DFT results

Compound & Symmetry & Theory & Result \\
\hline
Cr₃Rh₄Ge & I4/mmm & r2SCAN + SOC & magnetic anisotropy constant -2.50 MJ/m³; magnetic anisotropy energy -0.57 meV per magnetic atom \\
Mg₃Fe₄Mo₆O₂₄ & P1̄ & HSE06 & calculated least direct gap 1.92 eV \\
CsTlBeF₄ & P2₁/m & r2SCAN + SOC & valence spin splitting 0.00 meV; valence spin splitting coefficient α 0.00 eV Å; conduction spin splitting 0.00 meV; conduction spin splitting coefficient α 0.00 eV Å \\
CeYO2S & P3m1 & r2SCAN & effective density of valence states at 300 K 1.2e+21 per cm³; distance to the next valence band of its spin 2.91 eV; distance to the valence top of the other spin 2.67 eV \\